Calculated properties

Calculations on orthorhombic C$_{6}$H$_{2}$Cl$_{4}$InN$_{2}$S$_{4}$ in Cmcm with HSE06 yield a computed E$_{g}$ (direct) of 0.92 eV.
With r²SCAN+rVV10, we obtain for rhombohedral sodium thallium mercury chloride (Na$_{3}$Tl$_{3}$HgCl$_{8}$) in R$\bar{3}$m a computed E$_{g}$ (direct) of 2.98 eV and a computed fundamental gap including spin–orbit effects of 2.81 eV.